DFT results

Crystal; System; Functional; Remark; Segregation energy E_seg (zero: solute substituting in bulk RhAl, negative: bound) [eV]
Ti substituting for Al at the Σ5 (310)[001] symmetric tilt grain boundary in CsCl-type RhAl; substituting for Al 1.9 Å from the boundary plane, one solute atom per 0.84 nm²; r²SCAN; not checked against measurements; -0.39